Computed values

[HSE06 ΔSCF on r2SCAN+rVV10 geometries] α-cristobalite SiO2(101) with 4.9 single silanols per nm², surface O atom (bonded to 2 Si, and to La of the adsorbate; 1.7 Å below the adsorbate-free surface's top heavy atom) beside the adsorbed product of the step O-La(C5H5)2* + O3 → O-La(C5H5)(C5H5O3)* (earlier: LaCp3 binds at O-H and loses Cp as CpH), coverage 0.61 per nm² (remark: its lab check passed, but had no case like this; the product may have lower forms): O 1s core-level binding energy (CLBE, from the surface's pre-adsorption vacuum level, aligned to one measured peak) = 538.42 eV, ΔEB(O 1s) relative to the substrate line = 0.47 eV